DFT results

Compound & Symmetry & Case & Theory & Remark & Result \\
\hline
Mg3Zn2In & - & thin (110)-oriented layer, thickness: approx. 9 Å, indexing: ordered cell, substitution: Li for outermost Mg & PBEsol & - & mean nearest-neighbour distance 2.811 Å; thickness between the outermost atoms 8.353 Å; nearest-neighbor distance between a substituted site and the rest of the film 2.807 Å \\
YZrAs & P4/nmm, No. 129 & phosphorus replacing arsenic, substituted fraction x = 1/8 & SG4 & - & substitution energy E_sub -0.17 eV \\
Ta2W2S7Te & P1 & neutral W vacancy (5-fold site), 24-atom cell & BEEF-vdW & - & electronic density of states near the Fermi level (within about 0.4 eV) 0.370 states/eV per atom \\
Fe3CoNi3 & R3m & (11-20) surface, 3.7 Å film & PBEsol & - & electronic density of states near the Fermi level (within about 0.2 eV) 1.191 states/eV per atom; spin polarization around the Fermi energy -74.48 %; maximum local spin moment 2.968 μB \\
CrIrCo2(001) surface & Cmcm, No. 63 & 4.0 Å thick film & PET-OMat-S (machine-learned potential) & - & specific surface energy 2.36 J/m^2 \\
AuTlBr4 & C2/m, No. 12 & - & LDA & doubtful: it includes the strain energy of another functional's geometry & heat of formation -0.61 eV atom⁻¹ \\
KTlSe3 & Cmc2_1, No. 36 & - & HSE06 & - & heat of formation -0.58 eV atom⁻¹ \\
Cu2HgGeSe2Te2 & Fmm2, No. 42 & neutral selenium-on-germanium antisite defect, 32-site supercell & r2SCAN+SOC & - & electronic density of states near the Fermi level (within about 0.4 eV) 0.202 states/eV per atom \\
La9In3C2 & P-3m1, No. 164 & neutral interstitial nitrogen atom, 28-site supercell & PBEsol & - & electronic density of states near the Fermi level (within about 0.4 eV) 0.730 states/eV per atom \\
Ba3Ta2O8 & R-3m, No. 166 & zirconium replacing tantalum, substituted fraction x = 1/4 & PBEsol & - & substitution energy E_sub 2.51 eV \\
Pb3CdS4(100) surface & Imm2, No. 44 & 10.1 Å thick film & r2SCAN+rVV10 & - & specific surface energy 0.67 J/m^2 \\
TiV2Mn(100) surface & Immm, No. 71 & 7.3 Å thick film & r²SCAN & doubtful & vacuum work function 3.72 eV \\
LiF2H & P6_3/mmc, No. 194 & - & ωB97X & - & calculated maximum bandgap in the neighbourhood of the Fermi energy 15.47 eV; calculated HOMO-LUMO gap 15.47 eV \\
Mn3Ge(10-11) surface & P6_3/mmc, No. 194 & 6.0 Å thick film & HISS & doubtful & vacuum work function 3.85 eV \\
Mn2NiAl3(110) surface & P4/mmm, No. 123 & 5.9 Å thick film & PBEsol & - & vacuum work function 4.67 eV \\
In5P4Sb & Cm & neutral Sb interstitial, 30-atom cell & r²SCAN & - & maximum change in position of a host atom 2.587 Å \\
L12 TiCo3 & Pm-3m, No. 221 & - & PBEsol+DMFT & - & largest long-lived d-shell local moment in the paramagnetic state 0.299 μB \\
CoNi2Al4(0001) surface & R-3m, No. 166 & 19.4 Å thick film & HSE06 & - & electronic density of states near the Fermi level (within about 0.2 eV) 0.129 states/eV per atom \\
Cu2ZrS3 & P21/m & sheet, 1 layer & r2SCAN+D3(BJ) & - & ionization energy 5.44 eV \\
ScTaRuIr & F-43m, No. 216 & neutral tantalum-site vacancy, 32-atom cell, μ_i = μ_i(pure element) & r2SCAN+SOC & - & defect formation energy 0.80 eV \\
Hf8CN7 & P2/m & neutral N vacancy (site 4 of 5), 32-atom cell & r²SCAN & - & electronic density of states near the Fermi level (within about 0.4 eV) 0.242 states/eV per atom \\
HfRhAs & P-62m, No. 189 & - & PET-MAD-S 1.6 (machine-learned potential) & - & Hill shear modulus 71.87 GPa; Hill Young's modulus E_H 189.0 GPa; elastic modulus C11 264.8 GPa; elastic modulus C12 118.1 GPa; elastic modulus C13 129.7 GPa; elastic modulus C33 245.2 GPa \\
FePd2Zn(110) surface & P4/mmm, No. 123 & 7.8 Å thick film & PBEsol & - & vacuum work function 4.72 eV \\
Mo2SSe2Te & Cm & - & PET-OMat-S+D3(BJ) (machine-learned potential) & - & bulk modulus B_0 53 GPa \\
MgAgCuIn & F-43m & (110) surface, 9.2 Å film & TM & doubtful: it includes the strain energy of another functional's geometry & specific surface energy 1.06 J/m^2 \\
NiIn5 & I4/mcm, No. 140 & neutral nickel-site vacancy, 24-site supercell & r²SCAN & - & electronic density of states near the Fermi level (within about 0.4 eV) 0.362 states/eV per atom \\
MgAg5Ga6 & C2/m & - & r²SCAN & - & heat of formation 0.01 eV atom⁻¹ \\
FeNi2 & Cmcm, No. 63 & - & EAM (force field) & without LO-TO splitting & highest phonon wavenumber at q = 0 (without LO–TO splitting) 449 cm-1 \\
Zn4O3S & I-42m & As substituting for S, 1 in 4 & PBEsol & doubtful & total spin moment m_s of the cell 0.332 μB; maximum local spin moment 0.092 μB \\
WRh3(100) surface & I4/mmm, No. 139 & 9.5 Å thick film & SOGGA & doubtful: it includes the strain energy of another functional's geometry & specific surface energy 3.31 J/m^2 \\
IrPt(001) surface & I4_1/amd, No. 141 & 11.6 Å thick film & LDA & - & electronic density of states near the Fermi level (within about 0.2 eV) 1.383 states/eV per atom \\
CaMnAsH(100) surface & P4/nmm, No. 129 & 7.6 Å thick film & HSE06 & - & net spin moment 1.04 Bohr magnetons per atom \\